{"compound": "tetragonal ThRb2I4Cl2", "space_group": "No. 139", "method": "r²SCAN+rVV10", "net magnetization [μ_B/atom]": 0.00}
{"compound": "Rb2TcCl6", "space_group": "Fm-3m", "method": "r²SCAN+rVV10", "E_form [eV atom⁻¹]": -1.75}